{"compound": "MgGe", "space_group": "Cmcm", "method": "r²SCAN", "formation enthalpy [eV atom⁻¹]": -0.02}
{"compound": "ZnSi4C3N2", "space_group": "Cmc2_1", "method": "r²SCAN", "mean atomic volume [Å^3/atom]": 10.3}
{"compound": "ZnWMoN4", "space_group": "R3m", "system": "(11-20) surface", "method": "r²SCAN", "γ_surf [J/m²]": 3.30}
{"compound": "monoclinic TaS3", "space_group": "P21/m", "method": "r2SCAN, for the best-conducting or the mean polarisation", "lowest plasmon energy (best-conducting or mean polarization) [eV]": 0.91}
{"compound": "MnVO4", "space_group": "P-1", "system": "double counting: following, bands: pbesol, kelvin: 600, wavelength: 633", "method": "PBEsol+DMFT at 600 K with no U on the anions, paramagnetic, at long wavelengths", "static electronic refractive index (DFT+DMFT)": 2.88}
{"compound": "TaW2", "space_group": "Fmmm", "method": "r²SCAN", "computed bandgap energy [eV]": 0.00}
{"compound": "CaBiF6", "space_group": "R-3", "method": "r²SCAN", "mean atomic volume [Å^3/atom]": 17.7}
{"compound": "K7PuB48", "space_group": "Pm-3m", "system": "wavelength: 555, thickness: 200", "method": "r²SCAN", "colour coordinate a*": 0.00, "color coordinate b*": -23, "C*_ab": 23, "α_sol (flat surface) [%]": 54, "visible light transmission (VLT) at 200 nm film thickness [%]": 20, "width of the hyperbolic energy window [eV]": 0.00}
{"compound": "barite (barium sulphate)", "method": "HSE06", "computed min. direct gap [eV]": 8.31}
{"compound": "Li5Be2Si2(0001) slab", "space_group": "P-3m1", "method": "r²SCAN", "γ_surf [J/m²]": 0.56}
{"compound": "Mg2Ni9Ge8", "space_group": "P-31m", "method": "phonons alone in r2SCAN, at 300 K", "mean free path of conduction electrons at 300 K with the r2SCAN meta-GGA [nm]": 8.0}
{"compound": "TiWMoO8", "space_group": "P21", "system": "gap: HSE06, wavelength: 589, thickness: 500", "method": "an independent-particle absorption spectrum (r2SCAN+rVV10, shifted to HSE06's gap)", "computed energy of the absorption threshold above the fundamental gap [eV]": 0.35, "refractive index at 589 nm": 2.55, "birefringence at 589 nm": 0.214}
{"compound": "Cu2SiTe3", "space_group": "Cc", "method": "strained cells' stresses (r2SCAN+rVV10)", "longitudinal elastic modulus (AMSET input) [GPa]": 100}
{"compound": "ullmannite-type BiIrSe", "method": "r²SCAN", "computed min. direct gap [eV]": 1.24}
{"compound": "Cs3CuO3", "space_group": "P2_1/c", "method": "r2SCAN+U", "computed min. direct gap [eV]": 1.13, "computed band gap with SOC [eV]": 1.11}
{"compound": "Co2Pt3", "space_group": "I4/mmm", "method": "r²SCAN", "mean atomic volume [Å^3/atom]": 13.8}
{"compound": "ScPtCd", "space_group": "Cmcm", "method": "r²SCAN", "net magnetic moment μ [μ_B/atom]": 0.00}
{"compound": "LiAlGeSi6As2", "space_group": "P21/m", "method": "HSE06", "computed min. direct gap [eV]": 0.94}
{"compound": "Al2TeO6(010) slab", "space_group": "Pbcn", "method": "r²SCAN", "valence band maximum below the vacuum level [eV]": 7.56}
{"compound": "TlCu4TeSe2", "space_group": "P4/mmm", "system": "(102) surface", "method": "r²SCAN", "workfunction [eV]": 4.78}
{"compound": "ordered GeTe0.75S0.25", "space_group": "R-3m", "system": "temperature: 600, bands: hse06, carriers: electrons, doping: 19", "method": "strained cells' stresses (r2SCAN+rVV10)", "longitudinal elastic modulus (AMSET input) [GPa]": 53}
{"compound": "Ga2Se5", "space_group": "C2", "system": "temperature: 300", "method": "Boltzmann equation in PET-MAD, on a structure that the potential relaxed and DFT didn't", "ratio of coherences' conductivity κ_C to total lattice thermal conductivity at 300 K (Boltzmann equation, machine-learned force field) [%]": 2.02, "fraction of the scattering of heat-carrying phonons arising from four-phonon (4ph) processes at 300 K in a Boltzmann transport calculation with a machine learning interatomic potential (MLIP) [%]": 8.3, "Λ at κ_cum/κ_L = 0.5 (MLP-based phonon BTE, 300 K) [nm]": 24.5, "lattice thermal conductivity κ_a at 300 K (Boltzmann transport, ML potential) [W/mK]": 0.38, "κ_L along b at 300 K (BTE, MLIP) [W/mK]": 7.48, "MLIP-based BTE lattice thermal conductivity along c at 300 K [W/mK]": 1.19}
{"compound": "CaTaN2", "space_group": "R-3m", "method": "anisotropic Eliashberg theory in r2SCAN", "anisotropic Eliashberg T_c (r2SCAN) [K]": 16.2}
{"compound": "Li3Mn3Sn2", "space_group": "C2/m", "method": "r²SCAN", "mean atomic volume [Å^3/atom]": 17.0}